First-principles data

- SrLa3Ge8 [P-4m2]: r2SCAN electrons per atom (filled shells, Ge 4p) 2.8, band centre from the Fermi level (filled shells, Ge 4p) -3.34 eV
- ReCuF6 [P-1]: r2SCAN electron effective mass 4.80 m_e
- Mg2Pt3Si5 [Cmc21]: r2SCAN mean interband ε2 from 800 to 2500 nm 36
- TeSe2 [P1]: r²SCAN+rVV10 energy above hull 36 meV/atom, cohesive energy 2.61 eV/atom, density 5.18 g/cm³, formation energy with spin-orbit coupling 0.023 eV/atom
- calcium tellurate (CaTeO4) [P2/c]: r2SCAN nearest neighbours (Te–O) 1.84 Å, nearest neighbours (Ca–O) 2.28 Å
- OsTlRbF6 [P312]: r2SCAN magnetic moment 0.00 μB/atom
- AuPd5Mn2 [Pbam]: r2SCAN plasma frequency 5.26 eV, rms Fermi velocity 5.10 ×10⁵ m/s, resistivity times mean free path 11.4 ×10⁻¹⁶ Ω m², lowest plasma frequency 5.20 eV, highest plasma frequency 5.35 eV, resistivity times mean free path along best axis 10.8 ×10⁻¹⁶ Ω m²
- ZnPd15Fe4 [P4/mmm]: r2SCAN magnetisation 0.73 T, spin polarisation at Fermi level -40 %
- CuCsBrCl [Cmcm]: r²SCAN+rVV10 mean Bader charge (Cs) 0.84 e, mean Bader charge (Cu) 0.57 e, mean Bader charge (Br) -0.66 e, mean Bader charge (Cl) -0.74 e
- Ru3V2Nb [P4/mmm]: r2SCAN interband ε2 (0.5 eV) 77, interband ε2 (0.75 eV) 66, interband ε2 (1 eV) 46, interband ε2 (1.25 eV) 38, interband ε2 (1.5 eV) 37, interband ε2 (2 eV) 45
- Ti3NiTe6 [R-3]: r2SCAN mean Bader basin volume (Ni) 13.0 Å³, mean Bader basin volume (Ti) 11.2 Å³, mean Bader basin volume (Te) 33.2 Å³
- TiMn2S6 [P-3m1]: r²SCAN+rVV10 gap slope with pressure -166 meV/GPa, calculated gap slope with log volume 4.85 eV, log moment slope with log volume 0.27, hydrostatic bulk modulus 29.2 GPa
- InMnY3S7 [P6_3]: r2SCAN gap slope with pressure -33.1 meV/GPa, calculated gap slope with log volume 1.84 eV, calculated least direct gap slope with log volume 1.77 eV, log moment slope with log volume 0.13, hydrostatic bulk modulus 55.7 GPa
- CaN2 [C2/c]: r2SCAN elastic constant (C44) 64.0 GPa, elastic constant (C55) 38.2 GPa, elastic constant (C66) 48.8 GPa, elastic constant (C15) -18.8 GPa, elastic constant (C25) 22.3 GPa, elastic constant (C35) 2.0 GPa
- AcCo2PaO6 [R-3]: r²SCAN+U electron effective mass 5.00 m_e
- TiO [P-6m2]: HSE06 calculated band gap 0.00 eV